DFT results

crystal	functional	remark	log10 of the rate of crossing the barrier through the sheet in s⁻¹ (per opening, from the gas at 1 bar, 25 °C)	log10 of the prefactor for crossing the barrier through the sheet in s⁻¹ (per opening, from the gas at 1 bar, 25 °C)	log10 of the rate of crossing the barrier through the sheet in s⁻¹ (per opening, from the gas at 1 bar, 400 °C)	log10 of the prefactor for crossing the barrier through the sheet in s⁻¹ (per opening, from the gas at 1 bar, 400 °C)
one He atom on free-standing graphene with a divacancy whose 4 rim atoms each carry one H	transition-state theory on r2SCAN+rVV10	not checked against measurements; rough, by a factor of ten or more; no tunnelling	-27.2	5.7	-8.3	6.3